{"compound": "transfer of one hydrogen atom from CH₃OH* to the surface, leaving CH₂OH*, on Ir(211) initially covered with 1.6 EtCp groups/nm²", "system": "lateral cell area: 1.82 nm²", "method": "optB88-vdW//rev-vdW-DF2", "remark": "the same calculation in rev-vdW-DF2 missed its lab check on clean surfaces' barriers; the barrier may be too high, as the path starts above the reactants' lowest state", "activation barrier from the adsorbed reactant [eV]": 0.58, "reverse activation barrier from the separately adsorbed products [eV]": 1.21}
{"compound": "decomposition of adsorbed Ru(acac)3 to adsorbed Ru(acac)2 and adsorbed acetylacetonate on the ruthenium (101̄5) surface precovered with 5.9 oxygen atoms per square nanometer", "system": "1.69 nm² cell, acac: acetylacetonate", "method": "rev-vdW-DF2", "remark": "this method missed its lab check on clean surfaces' barriers; the layer rearranges into a higher form than its reference, and a lower one may exist; the search may have missed a lower arrangement of the layer", "activation barrier from the adsorbed reactant [eV]": 0.67, "energy of the transition state relative to the gas-phase reactant [eV]": -2.49}
{"compound": "the reaction Rh(CH2CHCHCH2)(Cp)* → Rh(Cp)* + CH2CHCHCH2* on Rh(211) precovered with 7.9 O per nm²", "system": "1.78 nm² cell", "method": "RPBE//rev-vdW-DF2", "remark": "the surface itself rearranges; the layer rearranges into a higher form than its reference, and a lower one may exist; only an estimate, as no saddle converged; the reactant is unbound in this method, so this means little", "activation barrier from the adsorbed reactant [eV]": 0.21}
{"compound": "reaction Mo(CH2CHCH2)Cp(CO)2* → Mo(CH2CCH2)Cp(CO)2* + H* on Mo(321) precovered with 1.8 (Cp) per nm²", "system": "lateral cell area: 1.67 nm²", "method": "optB88-vdW//rev-vdW-DF2", "remark": "the same calculation in rev-vdW-DF2 missed its lab check on clean surfaces' barriers; an adsorbate's ring lies on the surface, and has nearly left its metal; it may split as it lands", "activation barrier from the adsorbed reactant [eV]": 1.18}